{"formula": "Pd3Ni2GeSi4", "sg": "Amm2", "xc": "SevenNet-0 (machine-learned potential)", "remark": "doubtful: it relaxed to a cell whose proportions differ from the given one's by over 8%", "wavenumber of the lowest-lying optical phonon at the Brillouin zone centre (negative if imaginary) [cm^-1]": -46.91}
{"formula": "SbS₃", "sg": "P1̄, #2", "case": "lattice parameters set to VS₃ values", "xc": "r²SCAN+D3(BJ)", "density of electronic states g(E) within roughly 0.4 eV on either side of the Fermi level [states/eV per atom]": 0.280}